First-principles data

- CaIrSn$_{2}$ (space group Cmcm): PBEsol + spin-orbit coupling a-axis resistivity at 300 K 19 μΩ·cm, b-axis resistivity at 300 K 41 μΩ·cm, ρ$_{c}$(300 K) 32 μΩ·cm
- SrRh2Ga2 (space group Fddd): HSE06 + spin-orbit coupling undoped electrical conductivity over relaxation time along the c axis at 300 K 2.3 ×10¹⁸ per Ω m s, undoped electrical conductivity over relaxation time along the c axis at 600 K 11 ×10¹⁸ per Ω m s, undoped electrical conductivity over relaxation time along the c axis at 900 K 28 ×10¹⁸ per Ω m s
- Fe$_{2}$RbSe$_{3}$ (space group Cmcm): r2SCAN+rVV10 E above hull 0.0 meV atom⁻¹, atomisation energy per atom 3.92 eV/atom, mass density 4.64 g cm⁻³
- AuBaFSe (space group Cmme), electrons: HSE06 + spin-orbit coupling Seebeck coefficient at 600 K and a carrier concentration of 1e+18 cm⁻³ -548 μV K⁻¹, Seebeck coefficient at 600 K and a carrier concentration of 1e+19 cm⁻³ -352 μV K⁻¹, Seebeck coefficient at 600 K and a carrier concentration of 1e+20 cm⁻³ -176 μV K⁻¹, Seebeck coefficient at 600 K and a carrier concentration of 1e+21 cm⁻³ -59 μV K⁻¹